VSnSe4 (space group C2/m, #12); r2SCAN+rVV10; V spin moment magnitude (with SOC) 1.44 Bohr magnetons
IrCoMnV (space group Pmmm, #47); r²SCAN; unscreened Drude plasma energy 4.14 eV; lowest bare plasma energy over all polarisations 3.53 eV; lowest bulk plasmon energy 14.62 eV; total solar absorptance of an opaque surface 41 %; daylight transmission at 10 nm thickness 14 %; width of the hyperbolic region 0.00 eV
La21Mn8Si7C12 (space group Fm-3m); r²SCAN; silicon 3p occupation number per atom 3.2; E_F-referenced center of mass of the occupied Si 3p partial DOS -1.30 eV; carbon 2p occupation number per atom 3.2; E_F-referenced center of mass of the occupied C 2p partial DOS -3.11 eV
HfBeRb2Se4 (space group Fddd, #70); r2SCAN with spin–orbit coupling; valence-band spin splitting 0.00 meV; spin-splitting parameter α of the valence band 0.00 eV Å; SOC-induced conduction-band spin splitting 0.00 meV; linear spin-splitting coefficient of the conduction band 0.00 eV Å